Simulation summary

According to vdW-DF3-opt2, Cd2Si2P3As (space group C2) has a formation enthalpy of -0.2 eV per atom.
At the r2SCAN meta-GGA level, cubic Cu1 Sr2 (space group Fm-3m, cubic) shows a formation enthalpy of 0.1 eV per atom.
According to r2SCAN+SOC, Mg2ScCu (space group P4mm) has a mean atomic volume of 20 Å³ per atom.
According to HSE06 hybrid DFT, tetragonal Ru1 Ti2 W2 (space group I4/mmm, tetragonal) has a theoretical band gap E_g of 0.0 eV.
At the DFT (PBEsol) level, theta-Al2O3 (+2% biaxial strain parallel to (001), zero out-of-plane strain) shows an ε(0) of 9. Measurements on unstrained Al2O3 (phase not stated) find a static permittivity of 9.5 (ceramic, at 1 MHz).
At the LAK level, orthorhombic Cd2 In1 Li1 Se2 Te2 (space group Fmm2, orthorhombic) (remark: doubtful: it includes the strain energy of another functional's geometry) shows a ΔE_mix vs. I-42m LiCd2InTe4 and I-42m LiCd2InSe4 of 14.67 meV atom⁻¹.
According to HSE06 hybrid DFT, rhombohedral Bi2 O4 Sr1 (space group R-3m, rhombohedral) has a theoretical lowest direct bandgap of 3.632 eV.
At the r2SCAN meta-GGA level, zinc-blende InSb (space group F-43m) (+1.2% uniaxial strain along [110]) shows a total energy per atom referenced to zero strain of 0.832 meV atom⁻¹ and a uniaxial stress σ (positive in tension) of 0.654 GPa.
According to PET-OMat-S (machine-learned potential), monoclinic Al4 In1 P2 Sb3 (space group Cm, monoclinic) has a mean atomic volume of 27 Å³ per atom.
According to B1WC, tetragonal Be1 F2 (space group I-42d, tetragonal) has a theoretical band gap E_g of 10.3 eV.
At the DD-r2SCANH level, triclinic Bi5 O8 S1 Sb1 (space group P1, triclinic) shows a theoretical band gap E_g of 2.9 eV.
At the HSE06+D3(BJ) level, Sc4O4I3Br (space group Cm) (remark: doubtful: the cell and its end members may not have kept one structure) shows a ΔE_mix vs. C2/m ScOI and C2/m ScOBr of -6.367 meV atom⁻¹.
According to r2SCAN+SOC, tetragonal Co2 Ru1 Si2 (space group I4/mmm, tetragonal) has an electronic density of states near the Fermi level (within about 0.2 eV) of 1.138 states/eV per atom.
According to TPSS, cubic Ag1 Rh1 (space group Pm-3m, cubic) has a net magnetic moment μ of 0.6 μB per atom.
At the DFT (PBEsol) level, Mo2RuNi (space group Cmmm) (remark: without LO-TO splitting) shows a highest Γ-point phonon frequency of 244 1/cm.
According to r2SCAN+D3(BJ), monoclinic Br2 Cl1 Nb1 O1 (space group C2, monoclinic) has a unit-cell parameter a of 13.01 angstrom, a length of lattice vector b of 3.898 angstrom, a c lattice constant of 11.25 angstrom, a ρ_calc of 3.997 g/cm³, a mean nearest-neighbour distance of 2.196 angstrom and an angle β between the conventional lattice vectors a and c of 117.6 °.
According to vdW-DF3-opt2, BaAg3In (space group I4mm) has a mean atomic volume of 26 Å³ per atom.
At the DFT (PBEsol) level, monoclinic Cd1 Hg1 Se2 Te4 Zn4 (space group P2, monoclinic) shows a mean atomic volume of 25 Å³ per atom.
At the PBEsol+DMFT level, tetragonal Al3 Co1 Ru2 (space group P4/mmm, tetragonal) shows a long-time d-shell moment in the paramagnet (maximum over sites) of 0.126 μB, an instantaneous d-shell moment (maximum over sites) of 1.381 μB and an effective mass enhancement of 1.249.
At the r2SCAN meta-GGA level, tetragonal Ba3 O7 Ti2 (space group I4/mmm, tetragonal) shows a formation enthalpy of -3.3 eV per atom.
At the PET-OMAD-S+D3(BJ) (machine-learned potential) level, tetragonal Ag1 Ga1 Te2 (space group I-42d, tetragonal) (under +2.4% shear between [100] and [001]) (remark: without LO-TO splitting) shows a highest Γ-point phonon frequency of 212 1/cm.
At the HSE06 hybrid DFT level, GePb2Si2C4Sn (space group P1) shows an electron band mass of 0.31 mₑ.
At the r2SCAN meta-GGA level, monoclinic Br2 F4 Hf1 K2 (space group C2/m, monoclinic) shows an ε(0) of 5.
According to PET-OMAD-S (machine-learned potential), AgAlC4P2N2 (space group Cmm2) has a formation enthalpy of 0.7 eV per atom.